thermal ALD MoSi2 from MoO2Br2 + SiHCl3 + H2 (in that order) on Mo/Si-terminated tetragonal MoSi2(110), doses: 10 Pa for 2 s then 100 Pa for 10 s then 100 Pa for 10 s, with 5 s purges; a mean-field microkinetic model on r2SCAN+rVV10//rev-vdW-DF2 (worse than guessing on published processes) (remark: this model missed its lab check; some by-products' volatility is assumed; self-limited growth, with solid SiO2 favoured); net Mo growth per cycle at 400 °C 3.1 atoms/nm²; net Si growth per cycle at 400 °C 6.3 atoms/nm²
Mo(CO)6/SiH2I2 thermal ALD of Mo5Si3 (Mo(CO)6 dosed first) on Si-terminated Mo5Si3(110), doses: 10 Pa for 2 s then 100 Pa for 10 s, with 5 s purges; a mean-field microkinetic model on rev-vdW-DF2 (worse than guessing on published processes) (remark: this model missed its lab check; growth from the precursor alone may be false; the model has no sink for the precursor's carbon, so any that stays limits growth; some by-products' volatility is assumed; no growth of Mo5Si3; that may be false, as this functional puts deposition too far uphill); net Mo growth per cycle at 300 °C 0.046 atoms/nm²; net Si growth per cycle at 300 °C 0.093 atoms/nm²; net Mo growth per cycle at 400 °C 0.11 atoms/nm²; net Si growth per cycle at 400 °C 0.22 atoms/nm²